First-principles data

Formula, Space group, Method, Voigt–Reuss–Hill shear modulus [GPa], Modulus of elasticity (Hill average) [GPa], Largest normal-mode wavenumber at the simulation cell's Brillouin-zone center [cm⁻¹], νH, "Theoretical Vickers hardness (Hv, empirical model) [GPa]", Isotropic aggregate VP [km/s]
Al3InBP5, "Cm, No. 8", SevenNet-0 (machine-learned potential), 33.31, 88.84, 574.2, 0.333, 5.030, 6.599
InGaAl2As2Sb2, "Pm, No. 6", DFT-LDA, 31.21, 79.44, 348.6, 0.273, 4.712, 4.496